Task: estimate the r2SCAN+rVV10 shifted to the HSE06 gap result for CsAg2CuS2 (C2/m).
Answer: refractive index n for 589 nm light polarised normal to (001) 2.18, refractive index n along [010] at λ = 589 nm 2.40 and na(589 nm) 2.44

Task: estimate the r2SCAN shifted to the HSE06 gap result for Cu3TaNbO8 (P1).
Answer: n at 589 nm along the indicatrix axis 32° from the crystallographic c axis 2.06, principal refractive index at 589 nm (50° from a) 2.26 and refractive index at 589 nm in a direction 17° from the b axis 2.29

Q: What does r2SCAN shifted to the HSE06 gap give for CsK3Cd2Sn2 (Pm)?
A: The n at 589 nm along the indicatrix axis 23° from the crystallographic c axis is 2.88, the refractive index n along [010] at λ = 589 nm is 3.93 and the principal refractive index at 589 nm (38° from a) is 4.45.

Q: What does r2SCAN+rVV10 shifted to the HSE06 gap give for CdIn2I2Cl2 (C2/m)?
A: The n at 589 nm along the indicatrix axis 56° from the crystallographic c axis is 2.41, the refractive index n along [010] at λ = 589 nm is 2.51 and the principal refractive index at 589 nm (21° from a) is 2.57.